First-principles data

At the r²SCAN+rVV10 level, polar orthorhombic (Pca21) Hf0.5Zr0.5O2 with V on 12.5% of the cation sites and compensating vacancies on 3.12% of the cation sites (stress-free, one quasi-random Zr14Hf13V4O64 cell, uniform polarization reversal with the polar and spacer layers swapping roles) (remark: not checked against measurements) shows an energy barrier for polarization reversal of 40.3 meV per formula unit, an energy of the polarization-reversed state with respect to the starting state, for a fixed dopant arrangement of 32.4 meV per formula unit and a spontaneous polarization P_s (half the switched charge along c) of 41.2 μC/cm².
According to rev-vdW-DF2, Mo/Si-terminated tetragonal MoSi2(110) with one Si atom 2.3 Å below the surface replaced by P (remark: this method missed its lab check on pure metals) has a substitution energy E_sub with PH3 gas minus 3/2 H2 as the P reservoir and solid Si as the Si reservoir of -0.33 eV and a ΔE_seg (this site minus the equivalent site at 4.5 Å depth) of -0.11 eV.
According to ωB97M-V/C-PCM//B3LYP-D4, the wet-etch step in which HCl in water breaks the Si-O bond of the SiO2 cluster model Si(OSiH3)3-OH (1 M pre-complexed etchant, +3 explicit H2O, associative route, alternative to the lowest route found) (remark: this method missed its lab check) has a Gibbs free energy of activation ΔG‡ at 25 °C for the greatest climb from the reactants or any previously reached minimum of 80.5 kJ mol⁻¹.
According to DFT (LDA), (Ca, Hf)-codoped w-GaN with Ca on 8.33% and Hf on 8.33% of cation sites (film orientation (0001), 0% biaxial strain, Ga40Ca4Hf4N48 simulation cell, one quasi-random structure) (remark: not checked against measurements) has an a-axis lattice constant of 3.235 Å and a c-axis lattice constant of 5.183 Å.
According to r²SCAN on r²SCAN+rVV10 geometries, reacted MeSH (split into CH3S (on Si) and H (on Si)) on bare Si(100) slab with p(2×2) dimer buckling (surface coverage 0.85 nm⁻²) (remark: other products may be lower) has a vacuum level with the adsorbate relative to that of the adsorbate-free surface of -0.07 eV.
According to scalar-relativistic r²SCAN, the isolated neutral Ti–Cd diatomic system (lowest electronic state found, classical scattering, repulsive part of the potential, Ti projectile on a stationary Cd target, lab-frame energy) (remark: not checked against measurements) has a −(1/N)(dE/dx)_n at E = 143 eV of 256 eV Å², a −(1/N)(dE/dx)_n at E = 428 eV of 462 eV Å², a −(1/N)(dE/dx)_n at E = 1426 eV of 833 eV Å² and a −(1/N)(dE/dx)_n at E = 4277 eV of 1290 eV Å².
At the r²SCAN+rVV10 level, Hf0.5Zr0.5O2 (polar orthorhombic Pca2₁) doped with Ba on 6.25% of the cation sublattice and charge-balanced by vacancies on 3.12% of O sites (film orientation (111), -2% biaxial strain, Hf15Zr15Ba2O62 simulation cell, one quasi-random structure) shows a Born effective charge Z* of Ba (average) of 2.87 e, a Born effective charge Z* of Hf (average) of 5.21 e, a Born effective charge Z* of Zr (average) of 5.28 e and a Born effective charge Z* of O (average) of -2.63 e.
At the ωB97M-V//r²SCAN+rVV10 level, the reaction O-H* + Mo(cht)(CO)3 → O-Mo(CO)3(cht·H)* (Mo(cht)(CO)3 = tricarbonyl(cycloheptatriene)molybdenum) at a full inhibitor layer of (dimethylamino)trimethylsilane (bound by SiMe3(NMe2) + H* → SiC3H9* + C2H7N; 2.8 per nm²), less one molecule per cell, on a-SiO2 slab with 4.1 surface OH per nm² (simulation cell cross-section 1.45 nm²) (remark: not checked against measurements; from a constrained structure, not a true saddle; one patch of a glass that a learned potential made; the slab has a lower form) shows a transition-state energy relative to the separated reactants of 0.73 eV, an energy barrier with respect to the adsorbed state of 1.55 eV and a transition-state destabilization by the inhibitor (positive if raised), inhibited minus uninhibited surface at their respective best sites of 0.69 eV.
At the DFT-r2SCAN level, Ti_i in sapphire (Al2O3) (remark: the guest may have taken a host atom's site) shows a QTAIM charge of the Ti atom with the defect in the +4 charge state of 2.36 e and a QTAIM charge of the Ti atom with the defect in the +3 charge state of 2.02 e.
According to DFT-HSE06, Hf on Ta's site in ferroelectric LiTaO3 (space group R3c) has a q_max (stable charge states) of 3 e and a lowest stable charge state q of -1 e.
At the rev-vdW-DF2 with HSE06 band edges level, interstitial Fe in zinc-blende InSb (space group F-43m) (with the pure elements as reservoirs) (remark: an unsure finite-size correction; a lower state may be missing; not checked against measurements) shows a ΔH_f (E_F = E_VBM + E_g/2) of 2.08 eV and a ground-state defect charge for E_F − E_V = E_g/2 of 2 e.
According to HSE06 on r²SCAN geometries, a Zn atom (bonded to 4 O at 2.00 to 2.05 Å) in amorphous In-Zn-O with In:Zn = 1:5 (pristine structure from quench run 1) (remark: such values missed their lab check; a learned potential made the glass) has a zinc-67 quadrupolar coupling C_Q of -15.6 MHz.
At the binary-encounter-Bethe (BEB) theory on Hartree-Fock orbitals with an ωB97M-V threshold level, gaseous Rh(C5Me5)(cod) (name: (1,5-cyclooctadiene)(pentamethylcyclopentadienyl)rhodium) (remark: not checked against measurements; Hartree-Fock's electronic state may differ from DFT's) shows a total ionization cross section at an incident electron energy of 8 eV of 0.517 Å², a total ionization cross section at an incident electron energy of 10 eV of 1.56 Å², a total ionization cross section at an incident electron energy of 12 eV of 3.40 Å², a total ionization cross section at an incident electron energy of 15 eV of 7.58 Å², a total ionization cross section at an incident electron energy of 20 eV of 17.7 Å² and a total ionization cross section at an incident electron energy of 30 eV of 32.9 Å².
At the unimolecular rate theory on ωB97M(2)//PBE0-D3(BJ) level, gaseous WF4 (10 Pa in 100 Pa N2) (remark: the same calculation in ωB97M-V missed its lab check on main-group rates; the fastest channel needs a change of spin, so may be far slower) shows a log10 of an upper bound on the summed rates of all one-step unimolecular decomposition channels in s⁻¹ at 100 °C of -56.4, a log10 of an upper bound on the summed rates of all one-step unimolecular decomposition channels in s⁻¹ at 200 °C of -41.0, a log10 of an upper bound on the summed rates of all one-step unimolecular decomposition channels in s⁻¹ at 300 °C of -31.1 and a log10 of an upper bound on the summed rates of all one-step unimolecular decomposition channels in s⁻¹ at 400 °C of -24.2.
At the r²SCAN+rVV10 level, ZrO2 (polar orthorhombic Pca2₁) doped with Y on 6.25% of the cation sublattice and charge-balanced by vacancies on 1.56% of O sites (Zr30Y2O63 SQS supercell, one configuration, matched to the polar phase's (001) plane at -2% biaxial strain, own lowest-energy orientation) (remark: not checked against measurements) shows a shortest pseudocubic lattice parameter of 4.975 Å, a middle pseudocubic lattice parameter of 5.175 Å and a longest cell edge in the pseudocubic setting of 5.304 Å.
According to DFT-r2SCAN, Cd at the (10-11)[1-210] symmetric tilt grain boundary in hcp Ti (substituting for Ti 2.4 Å from the boundary plane, one solute atom per 0.78 nm²) (remark: this method missed its lab check) has a solute segregation energy, referenced to a substitutional site in bulk Ti (negative values favour segregation) of 0.17 eV.